Calculated properties

When the bismuth copper oxide Bi₅Cu₂O₁₂ [C2/m] is calculated with r²SCAN+U, the V_zz(Cu) is -2.30 ×10²¹ V/m², the η_Q(Cu) is 0.36, the magnitude of e²qQ/h at the Cu site is 12.2 MHz and the highest NQR transition frequency for Cu is 6.25 MHz.

When the lithium palladium hafnium oxide Li₄PdHfO₆ [C2] is calculated with r²SCAN, the V_zz(Hf) is 6.80 ×10²¹ V/m², the η_Q(Hf) is 0.16, the magnitude of e²qQ/h at the Hf site is 554 MHz and the highest NQR transition frequency for Hf is 118 MHz.

We ran r²SCAN on the Zr-Cu-Al compound Zr₃Cu₃Al₂ [P6₃/mcm] and found that its V_zz(Zr) is -4.64 ×10²¹ V/m², its η_Q(Zr) is 0.67, its magnitude of e²qQ/h at the Zr site is 19.7 MHz, its highest NQR transition frequency for Zr is 5.51 MHz, its V_zz(Cu) is -0.16 ×10²¹ V/m² and its η_Q(Cu) is 0.30.

When the Y-Ni-Rh compound YNi₃Rh₂ [Cmmm] is calculated with r²SCAN, the V_zz(Y) is 5.48 ×10²¹ V/m², the η_Q(Y) is 0.48, the V_zz(Rh) is -2.86 ×10²¹ V/m² and the η_Q(Rh) is 0.02.

We ran r²SCAN on the Ba-Pd-Ga-Al compound Ba₂PdGa₃Al₄ [P4̄m2] and found that its V_zz(Ba) is -2.58 ×10²¹ V/m², its η_Q(Ba) is 0.70, its magnitude of e²qQ/h at the Ba site is 14.7 MHz, its highest NQR transition frequency for Ba is 7.94 MHz, its V_zz(Pd) is 1.21 ×10²¹ V/m² and its η_Q(Pd) is 0.00.

When the Hf-Pd-Sn compound Hf₆PdSn₂ [P6̄2m] is calculated with r²SCAN, the V_zz(Pd) is 17.5 ×10²¹ V/m², the η_Q(Pd) is 0.00, the magnitude of e²qQ/h at the Pd site is 279 MHz, the highest NQR transition frequency for Pd is 83.8 MHz, the V_zz(Sn) is 13.3 ×10²¹ V/m² and the η_Q(Sn) is 0.00.

When the yttrium iron boride YFe₄B₄ [P4₂/n] is calculated with r²SCAN, the V_zz(Y) is 14.4 ×10²¹ V/m², the η_Q(Y) is 0.00, the V_zz(Fe) is -5.05 ×10²¹ V/m², the η_Q(Fe) is 0.93, the V_zz(B) is 1.22 ×10²¹ V/m² and the η_Q(B) is 0.19.

When the Y-Sc-Ni compound YScNi₂ [Amm2] is calculated with r²SCAN, the V_zz(Y) is 1.12 ×10²¹ V/m², the η_Q(Y) is 0.62, the V_zz(Sc) is -1.35 ×10²¹ V/m², the η_Q(Sc) is 0.41, the magnitude of e²qQ/h at the Sc site is 7.17 MHz and the highest NQR transition frequency for Sc is 1.51 MHz.

When the Y-Ga-Sn compound Y₆GaSn₂ [P6̄2m] is calculated with r²SCAN, the V_zz(Ga) is -6.57 ×10²¹ V/m², the η_Q(Ga) is 0.00, the magnitude of e²qQ/h at the Ga site is 27.1 MHz, the highest NQR transition frequency for Ga is 13.6 MHz, the V_zz(Sn) is 5.47 ×10²¹ V/m² and the η_Q(Sn) is 0.00.

We ran r²SCAN+rVV10 on the sodium calcium mercury antimonide Na₂CaHgSb₂ [Pmc2₁] and found that its V_zz(Ca) is 0.68 ×10²¹ V/m², its η_Q(Ca) is 0.77, its magnitude of e²qQ/h at the Ca site is 0.674 MHz and its highest NQR transition frequency for Ca is 0.135 MHz.

We ran r²SCAN on the magnesium tantalum nitride MgTa₂N₃ [P6₃/mcm] and found that its V_zz(Mg) is -0.01 ×10²¹ V/m², its V_zz(N) is 0.68 ×10²¹ V/m², its η_Q(N) is 0.78, its magnitude of e²qQ/h at the N site is 0.335 MHz and its highest NQR transition frequency for N is 0.317 MHz.

We ran r²SCAN+rVV10 on HfSb₃Se₈Tl₃ [R3̄m] and found that its V_zz(Sb) is 2.68 ×10²¹ V/m², its η_Q(Sb) is 0.69, its magnitude of e²qQ/h at the Sb site is 35.2 MHz and its highest NQR transition frequency for Sb is 9.81 MHz.